{"compound": "Pb4SnTe2S3", "space_group": "C2/m", "method": "PBEsol", "mass per unit volume [g/cm³]": 7.662, "mean nearest-neighbour (NN) spacing [Å]": 2.957, "a-axis length [Å]": 14.18, "b lattice parameter [Å]": 4.298, "lattice constant c [Å]": 10.62, "β (conventional cell) [deg]": 119.6}
{"compound": "K6Au2Si3Ge5", "space_group": "Pm", "method": "r²SCAN", "mass per unit volume [g/cm³]": 3.735, "mean nearest-neighbour (NN) spacing [Å]": 2.792, "a-axis length [Å]": 6.021, "b lattice parameter [Å]": 11.89, "lattice constant c [Å]": 6.681, "β (conventional cell) [deg]": 90.04}
{"compound": "Ta2Co4AlAg", "space_group": "Cmmm", "method": "PBE", "mass per unit volume [g/cm³]": 11.33, "mean nearest-neighbour (NN) spacing [Å]": 2.540, "avg. distance from Ag to its 12 NNs [Å]": 2.724, "avg. distance from Al to its 12 NNs [Å]": 2.680}
{"compound": "In5GaSbAs5", "space_group": "Cm", "method": "r²SCAN", "mass per unit volume [g/cm³]": 5.527, "mean nearest-neighbour (NN) spacing [Å]": 2.601, "a-axis length [Å]": 18.81, "b lattice parameter [Å]": 4.320, "lattice constant c [Å]": 8.665, "β (conventional cell) [deg]": 103.3}
{"compound": "Si5Ge3", "space_group": "P1", "method": "PBE", "mass per unit volume [g/cm³]": 3.795, "mean nearest-neighbour (NN) spacing [Å]": 2.383, "a-axis length [Å]": 5.879, "b lattice parameter [Å]": 5.879, "lattice constant c [Å]": 5.879, "avg. distance from Si to its 4 NNs [Å]": 2.415}
{"compound": "Mg2SnPbO4", "space_group": "I4mm", "method": "PBE+D3(BJ)", "mass per unit volume [g/cm³]": 5.286, "mean nearest-neighbour (NN) spacing [Å]": 2.078, "a-axis length [Å]": 5.561, "lattice constant c [Å]": 8.909, "avg. distance from Sn to its 4 NNs [Å]": 2.208, "avg. distance from Mg to its 4 NNs [Å]": 2.010}
{"compound": "MnSeO4", "space_group": "Cmcm", "measured": "density 4.311 g/cm³ (α, NiSO4 type, X-ray density)", "method": "r²SCAN", "mass per unit volume [g/cm³]": 4.169, "mean nearest-neighbour (NN) spacing [Å]": 1.727, "a-axis length [Å]": 5.574, "b lattice parameter [Å]": 8.351, "lattice constant c [Å]": 6.774, "avg. distance from Se to its 4 NNs [Å]": 1.659}
{"compound": "AlAs", "space_group": "I-4m2", "measured": "AlAs (F-43m): density 3.73 g/cm³ (300 K)", "method": "PBEsol", "mass per unit volume [g/cm³]": 3.692, "mean nearest-neighbour (NN) spacing [Å]": 2.460, "avg. distance from As to its 4 NNs [Å]": 2.460}
{"compound": "BaSr", "space_group": "Pm-3m", "method": "PBEsol", "mass per unit volume [g/cm³]": 3.394, "mean nearest-neighbour (NN) spacing [Å]": 4.150, "avg. distance from Ba to its 8 NNs [Å]": 4.150, "avg. distance from Sr to its 8 NNs [Å]": 4.150}
{"compound": "Bi6Sb2AsPO8Cl2", "space_group": "P1", "method": "PBE", "mass per unit volume [g/cm³]": 7.707, "mean nearest-neighbour (NN) spacing [Å]": 2.351, "a-axis length [Å]": 6.683, "b lattice parameter [Å]": 7.761, "lattice constant c [Å]": 8.896, "avg. distance from P to its 4 NNs [Å]": 2.916}
{"compound": "ZnB2CSi", "space_group": "Pmn21", "method": "PBEsol", "mass per unit volume [g/cm³]": 3.414, "mean nearest-neighbour (NN) spacing [Å]": 1.839, "a-axis length [Å]": 2.878, "b lattice parameter [Å]": 10.86, "lattice constant c [Å]": 3.954, "avg. distance from Zn to its 2 NNs [Å]": 1.988}
{"compound": "Al5InN6", "space_group": "C2/m", "method": "PBE", "mass per unit volume [g/cm³]": 4.989, "mean nearest-neighbour (NN) spacing [Å]": 2.049, "a-axis length [Å]": 15.44, "b lattice parameter [Å]": 2.959, "lattice constant c [Å]": 5.155, "β (conventional cell) [deg]": 109.4}
{"compound": "NaTaO3", "space_group": "R-3", "measured": "NaTaO3 (perovskite type, Pnma): density 7.119 g/cm³ (X-ray cell volume)", "method": "PBE", "mass per unit volume [g/cm³]": 6.272, "mean nearest-neighbour (NN) spacing [Å]": 2.021, "a-axis length [Å]": 5.382, "lattice constant c [Å]": 15.96, "avg. distance from Ta to its 3 NNs [Å]": 1.928}
{"compound": "scheelite-type ZrGeO4", "measured": "a = 4.871, c = 10.57 Å (scheelite)", "method": "PBEsol", "mass per unit volume [g/cm³]": 6.060, "mean nearest-neighbour (NN) spacing [Å]": 1.840, "a-axis length [Å]": 4.868, "avg. distance from Zr to its 8 NNs [Å]": 2.198}
{"compound": "Cd6Se5S", "space_group": "P31m", "method": "PBEsol", "mass per unit volume [g/cm³]": 5.537, "mean nearest-neighbour (NN) spacing [Å]": 2.587, "a-axis length [Å]": 7.398, "lattice constant c [Å]": 6.968, "avg. distance from Se to its 4 NNs [Å]": 2.632, "avg. distance from S to its 4 NNs [Å]": 2.531}
{"compound": "YP2", "space_group": "Pnma", "method": "PBEsol", "mass per unit volume [g/cm³]": 4.567, "mean nearest-neighbour (NN) spacing [Å]": 2.598, "a-axis length [Å]": 6.418, "b lattice parameter [Å]": 3.565, "lattice constant c [Å]": 9.589, "avg. distance from Y to its 9 NNs [Å]": 2.867}
{"compound": "Ti4Pt4SnPb3", "space_group": "P-43m", "method": "PBEsol", "mass per unit volume [g/cm³]": 11.75, "mean nearest-neighbour (NN) spacing [Å]": 2.683, "a-axis length [Å]": 6.231, "avg. distance from Sn to its 4 NNs [Å]": 2.652, "avg. distance from Pb to its 4 NNs [Å]": 2.714}
{"compound": "Al2Ga2P3As", "space_group": "Cm", "method": "PBEsol", "mass per unit volume [g/cm³]": 3.593, "mean nearest-neighbour (NN) spacing [Å]": 2.370, "a-axis length [Å]": 12.91, "b lattice parameter [Å]": 3.894, "lattice constant c [Å]": 6.744, "β (conventional cell) [deg]": 100.0}
{"compound": "Pd2AsP3", "space_group": "P1", "method": "LDA", "mass per unit volume [g/cm³]": 6.292, "mean nearest-neighbour (NN) spacing [Å]": 2.256, "a-axis length [Å]": 4.482, "b lattice parameter [Å]": 4.508, "lattice constant c [Å]": 5.802, "avg. distance from As to its 4 NNs [Å]": 2.357}
{"compound": "Y3ScGaInN6", "space_group": "Cm", "method": "PBEsol", "mass per unit volume [g/cm³]": 6.258, "mean nearest-neighbour (NN) spacing [Å]": 2.232, "a-axis length [Å]": 14.77, "b lattice parameter [Å]": 3.289, "lattice constant c [Å]": 6.468, "β (conventional cell) [deg]": 101.5}
{"compound": "Hf2Zr2Nb2C3N3", "space_group": "Pm", "method": "PBEsol", "mass per unit volume [g/cm³]": 9.604, "mean nearest-neighbour (NN) spacing [Å]": 2.234, "a-axis length [Å]": 5.565, "b lattice parameter [Å]": 3.202, "lattice constant c [Å]": 7.794, "β (conventional cell) [deg]": 90.03}
{"compound": "Mg2SiGeO6", "space_group": "R3", "method": "PBE", "mass per unit volume [g/cm³]": 4.266, "mean nearest-neighbour (NN) spacing [Å]": 1.867, "a-axis length [Å]": 4.901, "lattice constant c [Å]": 13.77, "avg. distance from Ge to its 6 NNs [Å]": 1.926, "avg. distance from Si to its 6 NNs [Å]": 1.824}
{"compound": "Si3Ge3N8", "space_group": "R-3m", "method": "PBEsol", "mass per unit volume [g/cm³]": 5.412, "mean nearest-neighbour (NN) spacing [Å]": 1.884, "a-axis length [Å]": 5.633, "lattice constant c [Å]": 13.88, "avg. distance from Si to its 4 NNs [Å]": 1.890, "avg. distance from Ge to its 4 NNs [Å]": 1.905}
{"compound": "CuAu-ordered AlGaN2", "space_group": "P-4m2", "method": "PBEsol", "mass per unit volume [g/cm³]": 4.741, "mean nearest-neighbour (NN) spacing [Å]": 1.909, "avg. distance from Ga to its 4 NNs [Å]": 1.948, "avg. distance from Al to its 4 NNs [Å]": 1.895}